First-principles data

the aqueous cleavage of the Ge-Ge bond of GeH(GeH3)2-GeH3 (a cluster model of germanium) by OH⁻ with N(CH3)4⁺, 3 further explicit waters, etchant at 1 mol/L, its parts already together, direct path with no adduct
functional: ωB97M-V/C-PCM//B3LYP-D4
remark: this method missed its lab check; no saddle was found, so a constrained structure stands in for it
Gibbs energy of the first transition state relative to the separated reactants (Ge-O forms and Ge-Ge breaks, 25 °C): 86.9 kJ/mol

HI* dissociation into H* and I* on C6H6-covered Mo(110) (C6H6 coverage 1.7 nm⁻²), simulation cell of 1.75 nm² in the surface plane
functional: r2SCAN+rVV10//rev-vdW-DF2
remark: the same calculation in rev-vdW-DF2 missed its lab check on clean surfaces' barriers
activation barrier from the adsorbed reactant: 0.02 eV
reverse activation barrier from the separately adsorbed products: 2.77 eV

Al3Hf (space group I4/mmm, tetragonal), isolated [001] nanowire with a diameter of 0.44 nm, made, D022, Al6Hf2 per repeat unit (8 atoms), T = 300 K, conduction along the nanowire axis
functional: r2SCAN meta-GGA
remark: not checked against measurements; partly reconstructed from the ideal cut; magnetic here, unlike the bulk, perhaps spuriously
ballistic conductance: 1.03 G₀
ballistic conductance per cross-sectional area: 0.520 ×10¹⁵ S/m²
ratio to the bulk's ballistic conductance per area: 1.10
ratio to the bulk's conductivity (at the same constant relaxation time): 0.898
share of the ballistic conductance in the majority spin channel: 49 %

GaN (space group P63mc, hexagonal), lithium on the gallium sublattice at a threading screw dislocation with b = [0001], b = [0001], line direction [0001], lowest-energy core found, one defect every 10.4 Å along the line
functional: r2SCAN meta-GGA
distance from Li to its nearest atom (in the bulk, charge -2): 2.04 Å
Löwdin charge of Li (in the bulk, charge -2): 0.78 e

bond scission in adsorbed CHCCHC to give 2 CHC* on Rh(100)
functional: r2SCAN+rVV10//rev-vdW-DF2
remark: not checked against measurements
reaction energy (each species adsorbed separately): -0.35 eV

Si, nearest-neighbor Au_Si–Ge_Si pair, N↑ − N↓ equivalent to 3 μB at q = 0 and 2 μB at q = -1, higher-lying local minimum at q = -1
functional: r2SCAN meta-GGA
remark: the spin is unsure; the pair isn't bound at some charges; such values missed their lab check
emission width at 0 K (hole capture at charge -1): 0.10 eV

aqueous-phase scission of the Si-C linkage by F⁻ in the Si(CH3)(OH)2-CH3 cluster representing a low-κ organosilicate dielectric, associative pathway, 3 additional explicit waters, etchant concentration 1 mol/L
functional: LC-ωPBE-D3(BJ)/SMD//B3LYP-D4
remark: this method missed its lab check
Gibbs energy barrier at 25 °C (largest rise from the reactants or any minimum reached first): 183.6 kJ/mol
log10 of the Eyring rate per bond in s⁻¹ (25 °C, 1 mol/L of etchant): -19.4

Si-N bond breaking by H2O (aqueous, Si3N4 cluster model Si(NH2)2(OH)-NHSiH3), extra explicit H2O: 6, medium: pure water, mechanism: associative
functional: ωB97M-V/SMD//B3LYP-D4
remark: this method missed its lab check; in ωB97M-V/SMD it lies below a neighboring minimum, so is no barrier from that side
Gibbs energy of the first transition state relative to the separated reactants (Si-O forms, 25 °C): 47.4 kJ/mol
Gibbs energy of the second transition state relative to the separated reactants (H transfer, 25 °C): 49.0 kJ/mol
Gibbs energy of the third transition state relative to the separated reactants (2 H transfers, 25 °C): 45.2 kJ/mol
Gibbs energy of the fifth transition state relative to the separated reactants (H transfer, 25 °C): 21.0 kJ/mol
Gibbs energy of the sixth transition state relative to the separated reactants (Si-N breaks, 25 °C): 7.1 kJ/mol